First-principles data

formula & symmetry & system & method & remark & result & expt. \\
\hline
Zr$_2$V$_2$PtSe$_{10}$ & P3m1 & lattice parameters set to Zr$_2$Sn$_2$PtSe$_{10}$ values & rev-vdW-DF2 & - & N(E) within ~0.4 eV of E$_F$ 0.509 states/eV per atom; spin polarization around the Fermi energy 68.09 %; largest on-site spin moment 1.470 μ_B & - \\
V$_2$GaSi & P6$_3$/mmc & - & HSE06 hybrid DFT & - & frequency of the lowest Γ-point optical mode (negative values denote imaginary frequencies) 107.2 cm-1 & - \\
Li$_4$ZrS$_4$ & I$\bar{4}$2m & - & HSE06 hybrid DFT & - & electron band mass 0.71 m₀ & - \\
MgAl$_2$O$_4$ spinel & Fd$\bar{3}$m & uniaxial [111] strain of +1.5% & DFT (PBEsol) & - & 589 nm reflectivity 8.005 %; refractive index n (λ = 589 nm) 1.789; absorption index k at 589 nm 0.000; refractive index n (λ = 193 nm) 2.036; absorption index k at 193 nm 0.218 & unstrained MgAl2O4 (spinel, Fd-3m): refractive index = 1.72 (visible light) \\
Nb$_2$TaSiGe$_5$ & C2 & +2.4% equibiaxial strain in (001) & r2SCAN meta-GGA & - & cell parameter a 5.065 Å; b lattice parameter 8.770 Å; unit cell dimension c 6.681 Å; D$_{calc}$ 8.483 g/cm^3; avg. NN distance r$_{NN}$ 2.636 Å; shortest Nb nearest-neighbour distance 2.642 Å & - \\
Sb$_5$Se$_2$ & I4/mmm & - & rVV10 & without LO-TO splitting & top zone-centre optical mode 147 cm-1 & - \\
NaBe$_2$Zn$_2$P$_3$ & R3m & R3m atomic arrangement with 67% mixed pairs & PET-OMat-S+D3(BJ) (machine-learned potential) & - & G$_{Hill}$ 36.33 GPa; aggregate Young's modulus Y (VRH) 91.39 GPa; frequency of the highest optical mode at Γ in the computed cell 627.0 cm-1; energy relative to the R$\bar{3}$m ordering with 67% unlike pairs -26.88 meV atom⁻¹; ν$_{VRH}$ 0.258; polycrystalline longitudinal elastic wave velocity v$_l$ 5.683 km s⁻¹ & - \\
W$_2$NbS$_6$ & P$\bar{6}$m2 & - & PET-MAD-S 1.6 (machine-learned potential) & doubtful: it includes the strain energy of another functional's geometry & formation enthalpy -1.0 eV atom⁻¹ & - \\
HfTaSnTe$_6$ & P3m1 & uniaxial [11$\bar{2}$0] strain of +3% & HSE06+D3(BJ) & - & N(E) within ~0.2 eV of E$_F$ 0.251 states/eV per atom & - \\
ordered Sn$_{0.75}$Ge$_{0.25}$Te & Pmmm & - & PET-OMat-S (machine-learned potential) & - & energy relative to the P2/c ordering 5.364 meV atom⁻¹ & - \\
CsLuCdS3 & Cmcm & - & MACE-MPA-0 (machine-learned potential) & - & compression modulus 23 GPa & - \\
BeSiP2 & Amm2 & - & r2SCAN meta-GGA & - & Debye temperature derived from elastic moduli 699.3 K & - \\
Pt$_2$Pd$_3$Ni$_3$ & Pmmm & - & SevenNet-l3i5 (machine-learned potential) & - & compression modulus 196 GPa & - \\
Mg$_2$LuWO$_6$ & C2/m & - & DFT (PBEsol) & - & mean Mg-site bond distance (CN = 5) 2.128 Å & - \\
eta-AuSn$_4$ & Ccce & shear strain of +3.6% between the [001] and [100] directions & r2SCAN meta-GGA & - & N(E) within ~0.2 eV of E$_F$ 0.410 states/eV per atom; total energy per atom referenced to zero strain 3.038 meV atom⁻¹; shear stress 1.036 GPa & - \\
Al$_6$Te$_2$Se$_3$S & P3m1 & - & r2SCAN+D3(BJ) & - & hole effective mass m$_h$* harmonically averaged over directions 0.342 m₀ & - \\